Simulation summary

r2SCAN + one-dimensional multiphonon theory with HSE06 coupling gives the H-F pair (H(i)–F(i)) in monoclinic HfO2 [#14] (net spin 1 μB at charge -1 and 0 μB at charge -2, in a metastable form at charge -1) (remark: one charge is never the lowest (negative U); the pair isn't bound at some charges; from an extrapolated curve; depends on where the coupling is taken; such values missed their lab check badly, and real capture can be far faster) a direct multiphonon capture cross-section at 300 K (electron capture at charge -1) of 4.1e-19 cm².